DFT results

Within DFT-HSE06, a boron-on-nitrogen antisite (B(N)) in cubic BN (charge +1, spin 1/2, about Cs symmetry, nucleus: B with 4 N at 1.55 to 1.59 Å, 3.85 Å from the atom with the most spin) (remark: the ground state is unsure; in a test radical the isotropic part was over 25% off the all-electron value) is found to have a principal ¹¹B hyperfine coupling constant of smallest magnitude of 5.79 MHz, an intermediate-magnitude principal value of A(¹¹B) of 6.10 MHz, a ¹¹B hyperfine tensor eigenvalue of largest magnitude of 12.2 MHz and a core polarisation term of the ¹¹B isotropic HFCC of -1.65 MHz.